Simulation summary

Q: What does rev-vdW-DF2 give for Al(CH3)3I* → Al(CH3)3* + I* on Mo(111) (remark: this method missed its lab check)?
A: The intrinsic activation energy of the surface step, from the adsorbed reactant is 0.16 eV.

Task: estimate the RPBE//rev-vdW-DF2 result for the reaction COH* → OH* + C* on Rh(211).
Answer: intrinsic activation energy of the surface step, from the adsorbed reactant 1.13 eV